First-principles data

HSE06 gives a neutral vacant In site (Vac_In) (site 1 of 7) in In7As6Sb (P1) (vs. pure elements, 28 atoms/cell) (remark: doubtful: it includes the strain energy of another functional's geometry) an E_form of 3.8 eV.
BEEF-vdW gives a neutral Ge interstitial in BaMg4Ge3 (P4/mmm) (32-atom cell, from the pure elements) (remark: doubtful: it includes the strain energy of another functional's geometry) an E_form of 1.2 eV.
PBEsol predicts that a neutral Au vacancy (site 4 of 5) in Sr2Au7Zn (P-4m2) (30-atom cell, from the pure elements) has an E_form of 0.7 eV.
r²SCAN gives the neutral Ca self-interstitial (Ca_i) in Ca3Mg4La (P4/mmm) (vs. pure elements, 32 atoms/cell) an E_form of 2.1 eV.